Simulation summary

HSE run on amorphous SiO2 with an amorphous Al2O3 overlayer, Al atom (bonded to 3 O at 1.73 to 1.87 Å and 1 Al at 2.58 Å; 1.2 Å from the defect's centre; 3.8 Å into the amorphous Al2O3 from the interface) at an O vacancy (charge 0; 4.4 Å into the amorphous Al2O3 from the interface) in a stack (remark: one small model of the interface; includes a wider rearrangement of the stack; atoms move off their sites) finished: intrinsic-atomic-orbital (IAO) charge of Al (ground state) = 0.86 e
HSE run on Al2O3 on In0.5Ga0.5As(110), Al atom (bonded to 4 O at 1.75 to 1.78 Å; 1.8 Å into the amorphous Al2O3 from the interface) in a stack (remark: one small model of the interface; the alloy is an ordered stand-in) finished: intrinsic-atomic-orbital (IAO) charge of Al (ground state) = 1.36 e
HSE run on amorphous In3GaZn2O8 with an amorphous Al2O3 overlayer, Al atom (bonded to 4 O at 1.72 to 1.84 Å; 2.1 Å from the defect's centre; 1.9 Å into the amorphous Al2O3 from the interface) at an O vacancy (charge 0; 0.1 Å into the amorphous In3GaZn2O8 from the interface) in a stack (remark: one small model of the interface; not converged with the cell's size) finished: intrinsic-atomic-orbital (IAO) charge of Al (ground state) = 1.29 e
HSE run on amorphous InGaZnO4 with an amorphous Al2O3 overlayer, Al atom (bonded to 5 O at 1.75 to 2.15 Å and 1 Cl at 2.26 Å; bonded to the added Cl; 2.9 Å into the amorphous Al2O3 from the interface) at an O vacancy with added Cl (charge +1; 5.2 Å into the amorphous Al2O3 from the interface) in a stack (remark: one small model of the interface) finished: intrinsic-atomic-orbital (IAO) charge of Al (ground state) = 1.21 e
HSE run on Al2SiO5/GaN(0001), Al atom (bonded to 5 O at 1.72 to 2.21 Å; 1.9 Å into the amorphous Al2SiO5 from the interface at the Ga face (0001) of GaN) in a stack (remark: one small model of the interface) finished: intrinsic-atomic-orbital (IAO) charge of Al (ground state) = 1.32 e
HSE run on amorphous ZrO2 on amorphous Al2O3, Al atom (bonded to 5 O at 1.82 to 1.97 Å; 1.6 Å from the defect's centre; 0.1 Å into the amorphous ZrO2 from the interface) at an O vacancy (charge +1; spin moment 1 μB; 1.7 Å into the amorphous ZrO2 from the interface) in a stack (remark: one small model of the interface; includes a wider rearrangement of the stack; the carrier is trapped on other atoms nearby) finished: intrinsic-atomic-orbital (IAO) charge of Al (ground state) = 1.26 e
HSE06 on HSE06+D3(BJ) geometries run on amorphous Al2O3 on SnO(001), Al atom (bonded to 4 O at 1.70 to 1.86 Å; 1.6 Å into the amorphous Al2O3 from the interface) in a stack (remark: one small model of the interface) finished: intrinsic-atomic-orbital (IAO) charge of Al (ground state) = 1.35 e
HSE run on amorphous Al2O3 on β-Ga2O3(-201), Al atom (bonded to 5 O at 1.80 to 1.96 Å; 5.1 Å into the amorphous Al2O3 from the interface) in a stack (remark: one small model of the interface; the glass has partly ordered) finished: intrinsic-atomic-orbital (IAO) charge of Al (ground state) = 1.33 e
HSE run on Al-doped HfO2/SiO2 dielectric stack on the (001) surface of silicon, Al atom (bonded to 5 O at 1.80 to 2.06 Å; 1.7 Å into the amorphous HfO2 from the SiO2/HfO2 interface nearest the channel's upper face) in a stack (remark: one small model of the interface) finished: intrinsic-atomic-orbital (IAO) charge of Al (ground state) = 1.23 e
HSE06 on HSE06+D3(BJ) geometries run on a-Al2O3 on monolayer WSe2, Al atom (bonded to 4 O at 1.74 to 1.82 Å; 2.2 Å into the amorphous Al2O3 from the interface) in a stack (remark: one small model of the interface) finished: intrinsic-atomic-orbital (IAO) charge of Al (ground state) = 1.35 e